Ta2NbWC3 (space group R3m) (at 10 GPa) was studied in DFT-PBE, where its calculated band gap equals 0.00 eV.
MnTiPSb (space group P3m1) (at 2 GPa) was studied in DFT (LDA), where its magnetic moment equals 0.63 μB/atom.
Within DFT (r2SCAN), Al10P8SbAs (space group Pm) (remark: doubtful) is found to have a m_e* of 0.33 m_e.
In the lab, Pb3O4 (P42/mbc) shows a band gap of 2.1 eV (n-type). Within DFT-PBE, Pb3O4 (space group P42/mbc) (+1% uniaxial strain along [100]) is found to have a calculated band gap of 1.15 eV.
Hf2ZrSnO8 (space group Cmmm) was studied in HSE06@PBE, where its calculated direct gap E_g,dir equals 4.519 eV.
Within DFT (r2SCAN), Ge7C (space group P3m1) (-0.8% biaxial strain in the (0001) plane) is found to have a cell volume per atom of 19.8 Å³/atom.
ZrO2 (space group P42/nmc) was studied in DFT-PBEsol, where its energy relative to the fluorite phase equals -21.98 meV atom⁻¹.
Within DFT-PBEsol, VOS (space group Cmmm) is found to have a calculated band gap of 0.00 eV.